O_i–Y_La in hexagonal La2O3 (space group P-3m1, trigonal) (charge -1, spin 1/2, about Cs symmetry, nucleus: La with 7 O at 2.38 to 2.84 Å, 3.55 Å from the atom with the most spin, mean of 2 alike) was studied in PBEsol on HSE06 geometries (remark: this charge is never the stable one; the isotropic part lacks core polarization), where its A_iso(¹³⁹La) equals -11.4 MHz and its anisotropic ¹³⁹La hyperfine coupling constant b (A∥ = a + 2b) equals 1.16 MHz.